perovskite-phase CaTiO3 with Nd occupying 4 of the Ca sites and Al occupying 4 of the Ti sites in 8 formula units, one special quasirandom structure, stress-free, space group P1
functional: HSE06 on r²SCAN+rVV10 geometries
remark: not checked against measurements; 4f levels left out
theoretical band gap: 4.11 eV

α-Al2O3 (R-3c), Mg on Al's site next to Mg on Al's site, in its lowest form at each charge
functional: HSEsol
remark: the supercell may bias an open shell's anisotropy; not checked against measurements
∂E^f/∂ε_biax, (001) plane, tensile ε > 0, q = -1, EF = VBM: -333 meV/%
rate of change of the formation energy with uniaxial-stress tensile strain along [100], q = -1, Fermi energy at the valence band edge, lowest value over orientations: -134 meV/%
maximum strain derivative of the defect formation energy over orientations, uniaxial tension along [100], charge state -1, Fermi level at the VBM: -102 meV/%

W_Hf defect near the amorphous HfO2/1L WS2 interface, 2.2 Å from interface 1 in a-HfO2, coordinated by 7 O
functional: HSE06+D3(BJ)
remark: one site in one model; its depth differs with its charge; this method missed its lab check
183W isotropic hyperfine interaction at the main spin-bearing atom, charge state +1: -113.6 MHz

GaAs, Ir at an interstitial site, charge +2, spin 1/2, about Cs symmetry, nucleus: As with 4 Ga at 2.45 to 2.46 Å, 6.19 Å from the atom with the most spin, mean of 2 alike
functional: PBEsol on HSE06 geometries
⁷⁵As nuclear quadrupole coupling constant: 8.55 MHz
spin density integrated over the atom's Voronoi cell: 0.020 electrons